Computed values

TaMoSi2C4 (P3m1), Sc substituting for Mo, 1 in 4; r2SCAN; substitution energy -1.33 eV
Ti3Sn (Pm-3m), Pt substituting for Ti, 1 in 24; r2SCAN+rVV10 (remark: doubtful: it includes the strain energy of another functional's geometry); substitution energy -0.69 eV
inverse Heusler Mn2CoGa, Cd_{Mn} center (next to 4 Co and 4 Mn), 1 out of 16; PET-OMat-S (machine-learned potential); substitution energy 1.96 eV
Mg3In2Ge3N8 (P-4, No. 81), Na_{Mg} center (site 1 of 2), 1 out of 6; PBEsol; substitution energy 3.11 eV
Pt2NiGa (P4/mmm), Cu substituting for Pt, 1 in 16; r2SCAN; substitution energy 0.38 eV
VIr3 (Pm-3m), Co substituting for Ir, 1 in 24; PBEsol; substitution energy 0.44 eV
delafossite CuInO2 (R-3m), Bi substituting for Cu, 1 in 7; PBEsol (remark: doubtful); substitution energy 0.85 eV
TiAl2 (I41/amd, No. 141), substitutional vanadium impurity at the Ti site, 1 out of 8; r2SCAN; substitution energy 0.76 eV
monoclinic H2CdO2, Ag_{Cd} center, 1 out of 6; r2SCAN; substitution energy 2.95 eV
Si (P2221), B substituting for Si (site 7 of 7), 1 in 36; PBEsol; substitution energy 1.02 eV
Pd3In7 (Im-3m), Ga substituting for Pd, 1 in 12; HSE06 (remark: doubtful); substitution energy 2.06 eV
Hf2S (P63/mmc, No. 194), In_{Hf} center, 1 out of 16; TM (remark: doubtful: it includes the strain energy of another functional's geometry); substitution energy 1.09 eV
cubic SnO2 (Pa-3, No. 205), Be_{Sn} center, 1 out of 16; PET-OMat-S (machine-learned potential); substitution energy 2.95 eV
RbCuO (I4/mmm, No. 139), Zn_{Cu} center, 1 out of 12; BEEF-vdW (remark: doubtful: it includes the strain energy of another functional's geometry); substitution energy 0.60 eV
Ca2AgCu3Sn4 (C222, No. 21), Y_{Ca} center, 1 out of 6; vdW-DF (remark: doubtful: it includes the strain energy of another functional's geometry); substitution energy 0.08 eV
HfNb2C3 (P-3m1, No. 164), Ti_{Nb} center, 1 out of 8; PBEsol; substitution energy -0.64 eV